Computed values

α-quartz SiO2 (P3221), F on O's site next to a vacancy of O, net spin 0 μB at charge +1 and 1 μB at charge 0
functional: r2SCAN
generalised configuration coordinate offset ΔQ between the +1 and 0 charge states: 4.68 amu^½ Å
largest single-atom relaxation between charge states +1 and 0: 0.75 angstrom

cuprite Cu₂O, Hᵢ, spin-polarized, total moment 0 μB at charge state +1 and 1 μB at charge state 0, not the lowest-energy structure but a metastable one at charge state +1
functional: DD-r²SCAN
generalised configuration coordinate offset ΔQ between the +1 and 0 charge states: 1.56 amu^½ Å
largest single-atom relaxation between charge states +1 and 0: 0.06 angstrom

zinc-blende GaP (F-43m), Zr on Ga's site, net spin 1 μB at charge 0 and 2 μB at charge -1
functional: DD-r²SCAN
generalised configuration coordinate offset ΔQ between the 0 and -1 charge states: 1.01 amu^½ Å
largest single-atom relaxation between charge states 0 and -1: 0.03 angstrom

molybdenite (MoS₂) (P6₃/mmc), Re(Mo), spin magnetic moments of 0 and 1 μB in charge states +1 and 0, respectively
functional: HISS
generalised configuration coordinate offset ΔQ between the +1 and 0 charge states: 2.29 amu^½ Å
largest single-atom relaxation between charge states +1 and 0: 0.12 angstrom

beta-Ga₂O₃ (C2/m), Ca(Ga)-V(Ga), on Ga bonded to 4 O at 1.84 Å on average and Ga bonded to 4 O at 1.84 Å on average, magnetization 4 μB per cell at charge +2 and 3 μB per cell at charge +1, not the lowest-energy form at charge +1
functional: HSE06
remark: it has rearranged away from the named sites; one charge is never the lowest (negative U); the same atoms are lower as another defect; the spin is unsure
generalised configuration coordinate offset ΔQ between the +2 and +1 charge states: 2.59 amu^½ Å
largest single-atom relaxation between charge states +2 and +1: 0.18 angstrom

wurtzite GaN, F(N)-S(N), spin magnetic moments of 1 and 0 μB in charge states +2 and +1, respectively
functional: HSE06
remark: one charge is never the lowest (negative U); the pair isn't bound at some charges
generalised configuration coordinate offset ΔQ between the +2 and +1 charge states: 3.58 amu^½ Å
largest single-atom relaxation between charge states +2 and +1: 0.46 angstrom

α-Al2O3 (R-3c), Bi on Al's site, net spin 0 μB at charge 0 and 1 μB at charge -1
functional: HISS
generalised configuration coordinate offset ΔQ between the 0 and -1 charge states: 3.86 amu^½ Å
largest single-atom relaxation between charge states 0 and -1: 0.24 angstrom

ZB GaAs, Ga(As), spin magnetic moments of 0 and 1 μB in charge states 0 and -1, respectively
functional: HISS
remark: the spin is unsure
generalised configuration coordinate offset ΔQ between the 0 and -1 charge states: 4.02 amu^½ Å
largest single-atom relaxation between charge states 0 and -1: 0.38 angstrom

rutile (TiO₂), Cu(Ti), spin magnetic moments of 2 and 1 μB in charge states -1 and -2, respectively
functional: HISS
remark: depends on the cell's size
generalised configuration coordinate offset ΔQ between the -1 and -2 charge states: 1.85 amu^½ Å
largest single-atom relaxation between charge states -1 and -2: 0.14 angstrom

ferroelectric orthorhombic HfO₂, N(O), O site, CN = 3 (Hf), d_avg = 2.10 Å, M = 0 μB (q = +3), 1 μB (q = +2)
functional: r2SCAN
remark: it has rearranged away from the named sites
generalised configuration coordinate offset ΔQ between the +3 and +2 charge states: 5.28 amu^½ Å
largest single-atom relaxation between charge states +3 and +2: 0.65 angstrom

zinc-blende InP (F4̄3m), In(P), spin magnetic moments of 1 and 0 μB in charge states -1 and -2, respectively
functional: DD-r²SCAN
generalised configuration coordinate offset ΔQ between the -1 and -2 charge states: 3.09 amu^½ Å
largest single-atom relaxation between charge states -1 and -2: 0.12 angstrom

diamond cubic Si, Te(Si)-Te(Si), spin magnetic moments of 0 and 1 μB in charge states +2 and +1, respectively
functional: r2SCAN
remark: it has rearranged away from the named sites; depends on the cell's size
generalised configuration coordinate offset ΔQ between the +2 and +1 charge states: 1.06 amu^½ Å
largest single-atom relaxation between charge states +2 and +1: 0.08 angstrom

sinoite (Si₂N₂O), C(N), spin magnetic moments of 1 and 0 μB in charge states 0 and -1, respectively
functional: HISS
generalised configuration coordinate offset ΔQ between the 0 and -1 charge states: 1.15 amu^½ Å
largest single-atom relaxation between charge states 0 and -1: 0.11 angstrom

β-Si₃N₄, Hf(Si)-Mg(Si), spin-polarized, total moment 1 μB at charge state +1 and 0 μB at charge state 0, not the lowest-energy structure but a metastable one at charge state 0
functional: HISS
generalised configuration coordinate offset ΔQ between the +1 and 0 charge states: 1.27 amu^½ Å
largest single-atom relaxation between charge states +1 and 0: 0.14 angstrom

ordered Hf₀.₅Zr₀.₅O₂ (Pc), Nᵢ, spin-polarized, total moment 0 μB at charge state +5 and 1 μB at charge state +4, not the lowest-energy structure but a metastable one at charge state +5
functional: r2SCAN
remark: one charge is never the lowest (negative U); an unsure charge correction; one charge would lose its carrier to a band; a lower structure may be missing
generalised configuration coordinate offset ΔQ between the +5 and +4 charge states: 3.15 amu^½ Å
largest single-atom relaxation between charge states +5 and +4: 0.37 angstrom

B4 ZnO, C(O), spin magnetic moments of 0 and 1 μB in charge states +4 and +3, respectively
functional: HSE06
remark: the same atoms are lower as another defect; one charge is never the lowest (negative U); an unsure charge correction
generalised configuration coordinate offset ΔQ between the +4 and +3 charge states: 6.43 amu^½ Å
largest single-atom relaxation between charge states +4 and +3: 0.40 angstrom

wurtzite AlN, Mg(Al)-V(Al), spin magnetic moments of 2 and 1 μB in charge states -2 and -3, respectively
functional: DD-r²SCAN
remark: the pair isn't bound at some charges
generalised configuration coordinate offset ΔQ between the -2 and -3 charge states: 1.24 amu^½ Å
largest single-atom relaxation between charge states -2 and -3: 0.14 angstrom

interstitial oxygen near the interface between amorphous Hf₀.₅Zr₀.₅O₂ and the underlying amorphous SiO₂, z = 5.8 Å into a-Hf₀.₅Zr₀.₅O₂ (z = 0 at interface 2), nearest bonded atoms 2 O at q = +2, 1 Hf and 2 Zr at q = -2
functional: HSE06
remark: one site in one model; the defect moves or rebonds away from this site; not converged with the cell's size; its depth differs with its charge; this method missed its lab check; includes rebonding
mass-weighted structural difference between the equilibrium geometries in charge states 0 and -2: 22.0 amu^½ Å

C (Fd-3m), W on C's site, net spin 1 μB at charge -1 and 0 μB at charge -2, in a metastable form at charge -1
functional: HISS
generalised configuration coordinate offset ΔQ between the -1 and -2 charge states: 1.71 amu^½ Å
largest single-atom relaxation between charge states -1 and -2: 0.12 angstrom

4H-SiC (P63mc), P on C's site next to interstitial C, on the hexagonal site of C, net spin 0 μB at charge +3 and 1 μB at charge +2, in a metastable form at charge +2
functional: r2SCAN
remark: it has rearranged away from the named sites; the pair isn't bound at some charges
generalised configuration coordinate offset ΔQ between the +3 and +2 charge states: 1.50 amu^½ Å
largest single-atom relaxation between charge states +3 and +2: 0.20 angstrom

oxygen vacancy (V_O) close to the interface between amorphous La₂O₃ and amorphous SiO₂, z = 1.6 Å into a-SiO₂ (z = 0 at interface 1), bonding neighbors: 2 Si
functional: HSE06
remark: one site in one model; the defect moves or rebonds away from this site; not converged with the cell's size; this method missed its lab check; includes rebonding
mass-weighted structural difference between the equilibrium geometries in charge states +2 and 0: 28.4 amu^½ Å

tetragonal GeO₂, V(O), spin magnetic moments of 1 and 0 μB in charge states +1 and 0, respectively
functional: HSE06
remark: one charge is never the lowest (negative U)
generalised configuration coordinate offset ΔQ between the +1 and 0 charge states: 2.69 amu^½ Å
largest single-atom relaxation between charge states +1 and 0: 0.19 angstrom

substitutional nitrogen (N_O) near the interface in an amorphous Al₂O₃-on-InGa₃Zn₂O₈ stack, both layers amorphous, 1.2 Å deep in the a-Al₂O₃ layer measured from interface 1, bonded to 2 Al and 1 Ga
functional: HSE06
remark: one site in one model; not converged with the cell's size; this method missed its lab check; includes rebonding
mass-weighted structural difference between the equilibrium geometries in charge states +1 and 0: 15.4 amu^½ Å

h-BN, Hᵢ, spin magnetic moments of 1 and 0 μB in charge states 0 and -1, respectively
functional: r2SCAN
remark: one charge is never the lowest (negative U)
generalised configuration coordinate offset ΔQ between the 0 and -1 charge states: 1.53 amu^½ Å
largest single-atom relaxation between charge states 0 and -1: 0.21 angstrom